DFT results

Formula	System	Theory	Remark	Result
amorphous lanthanum-oxygen (40 at.% La and 60 at.% O)	C substituting for O (CO)	HSE06	this method missed its lab check; a learned potential made the glass	standard deviation of the site distribution of vertical levels for the +2 to +1 transition, referenced to the valence band top 0.09 eV; standard deviation of the site distribution of vertical levels for the +1 to +2 transition, referenced to the valence band top 0.09 eV; standard deviation of the site distribution of vertical levels for the +1 to 0 transition, referenced to the valence band top 0.26 eV; standard deviation of the site distribution of vertical levels for the 0 to +1 transition, referenced to the valence band top 0.24 eV; standard deviation of the site distribution of vertical levels for the -1 to 0 transition, referenced to the valence band top 0.27 eV; standard deviation of the site distribution of vertical levels for the -1 to -2 transition, referenced to the valence band top 0.20 eV
amorphous Se0.37S0.29Ge0.18In0.16	-	r2SCAN+rVV10	a learned potential made the glass	electronic contribution to the dielectric constant 6.38; ε_s 12.8
amorphous S0.52As0.48	-	a learned potential	-	ρ 3.181 g/cm^3; atomic density 36.401 atoms/nm³; average coordination 2.481
amorphous ZrTiOx (Zr:Ti = 88:12)	-	r2SCAN with HSE06's shift	a learned potential made the glass	calculated Tauc band gap 4.465 eV; n(633 nm) 2.218